We ran r2SCAN+rVV10 on Cs2KGaAs2 in Ibam and found that its Ga–As nearest-neighbor distance is 2.56 angstrom, its K–As nearest-neighbor distance is 3.26 angstrom and its Cs–As nearest-neighbor distance is 3.50 angstrom. When AmBr2 in Pnma, no. 62 is calculated with r2SCAN+rVV10, the Am–Br nearest-neighbor distance is 3.02 angstrom. We ran r2SCAN on YSc5Au6 in Immm and found that its Sc–Au nearest-neighbor distance is 2.87 angstrom and its Y–Au nearest-neighbor distance is 3.05 angstrom. We ran r2SCAN+U+rVV10 on TlSrMnBr6 in P-3 and found that its Mn–Br nearest-neighbor distance is 2.55 angstrom, its Tl–Br nearest-neighbor distance is 2.81 angstrom and its Sr–Br nearest-neighbor distance is 2.98 angstrom. When Sn4Ag2Ba3 in C2/m, no. 12 is calculated with r2SCAN, the Ag–Sn nearest-neighbor distance is 2.73 angstrom and the Ba–Sn nearest-neighbor distance is 3.71 angstrom. We ran r2SCAN on InRhNiTi in I-4m2, no. 119 and found that its Ni–In nearest-neighbor distance is 2.71 angstrom, its Ti–Ni nearest-neighbor distance is 2.71 angstrom and its Ti–Rh nearest-neighbor distance is 2.71 angstrom. When Ga3ScCa in Cmcm, no. 63 is calculated with r2SCAN, the closest Ga–Ga contact distance is 2.44 angstrom, the Sc–Ga nearest-neighbor distance is 2.81 angstrom and the Ca–Ga nearest-neighbor distance is 3.13 angstrom. We ran r2SCAN on AuPd2Sr8 in C2/m, no. 12 and found that its Sr–Au nearest-neighbor distance is 3.05 angstrom and its Sr–Pd nearest-neighbor distance is 3.07 angstrom. We ran r2SCAN on NaCeO5P in C2/c, no. 15 and found that its P–O nearest-neighbor distance is 1.54 angstrom, its Ce–O nearest-neighbor distance is 2.10 angstrom and its Na–O nearest-neighbor distance is 2.27 angstrom. We ran r2SCAN+rVV10 on Y3P2Te in P63/mmc, no. 194 and found that its Y–P nearest-neighbor distance is 2.76 angstrom and its Y–Te nearest-neighbor distance is 3.14 angstrom. We ran r2SCAN on Pt2Ba5Ge in I4/mcm, no. 140 and found that its closest Pt–Pt contact distance is 2.82 angstrom, its Ba–Pt nearest-neighbor distance is 3.30 angstrom and its Ba–Ge nearest-neighbor distance is 3.57 angstrom. We ran r2SCAN+rVV10 on Pm2NdCs3Te6 in C2/m, no. 12 and found that its Pm–Te nearest-neighbor distance is 3.17 angstrom, its Nd–Te nearest-neighbor distance is 3.19 angstrom and its Cs–Te nearest-neighbor distance is 3.78 angstrom.